DFT results

r²SCAN+rVV10 gives BaSnSiSe4 (P21/m) a hole mass 2° off [101] of 0.91 m₀, a mh* along b of 1.3 m₀ and a hole mass 12° off [10−1] of 5.4 m₀. r²SCAN+U+rVV10 gives monoclinic CsIn₂TiCl₆ (C2/m) an a-axis hole effective mass of 2.1 m₀ and a mh* along b of 4.7 m₀. r²SCAN gives tetragonal Li₃BN₂ (I4₁/amd) a hole effective mass mh* in the (001) plane of 1.6 m₀. r²SCAN gives orthorhombic CsGeF₅ (Imma) a mh* along b of 6.2 m₀ and a hole effective mass along the c axis of 6.3 m₀. r²SCAN+rVV10 predicts that monoclinic SrGa₂Cl₈ (P2/c) has a mh* along b of 2.9 m₀, a mh at 10° to the (001) plane normal of 6.7 m₀ and a m* of holes at 10° from the a-axis of 11 m₀. r²SCAN+rVV10 predicts that tetragonal ErAgTe₂ (P-42₁m) has a hole effective mass mh* in the (001) plane of 0.48 m₀ and a hole effective mass along the c axis of 0.35 m₀. r²SCAN+U gives Mo2O2(PO4)(P2O7) (C2/c) a valence-band hole effective mass at an angle of 10° to the reciprocal axis a* of 0.90 m₀ and an effective mass of holes at 10° to the c-axis of 11 m₀. r²SCAN gives trigonal TlNb(AsO₄)₂ (P-3m1) a hole effective mass mh* in the (001) plane of 6.1 m₀ and a hole effective mass along the c axis of 6.4 m₀. r²SCAN+U+rVV10 gives monoclinic Pb₂MnO₂Cl₂ (C2/m) a mh* along b of 1.9 m₀, a hole mass 19° off [101] of 3.4 m₀ and a hole mass 11° off [10−1] of 8.9 m₀. r²SCAN+U predicts that orthorhombic Ba₂Co(SeO₃)₂Cl₂ (Pnnm) has a mh* along b of 11 m₀, an a-axis hole effective mass of 21 m₀ and a hole effective mass along the c axis of 25 m₀. r²SCAN+rVV10 gives LiTlNpCl5 (C2/c) a mh* along b of 18 m₀ and an a-axis hole effective mass of 33 m₀. r²SCAN+rVV10 predicts that monoclinic C₃H₁₀Cl₂N₂ (P2₁/c) has a mh at 5° to the (001) plane normal of 6.1 m₀, a mh* along b of 8.8 m₀ and a m* of holes at 5° from the a-axis of 14 m₀. r²SCAN gives tetragonal Ba₃Y₂O₅Br₂ (I4/mmm) a hole effective mass mh* in the (001) plane of 1.1 m₀ and a hole effective mass along the c axis of 34 m₀. r²SCAN predicts that trigonal YTiNbO₆ (P-31c) has a hole effective mass mh* in the (001) plane of 4.0 m₀ and a hole effective mass along the c axis of 1.7 m₀. r²SCAN predicts that hexagonal AgF (P-6m2) has a hole effective mass mh* in the (001) plane of 4.9 m₀ and a hole effective mass along the c axis of 1.5 m₀. r²SCAN gives monoclinic Eu₂AlH₇ (C2/c) a m* of holes at 5° from the a-axis of 9.9 m₀, a mh* along b of 14 m₀ and a mh at 5° to the (001) plane normal of 40 m₀.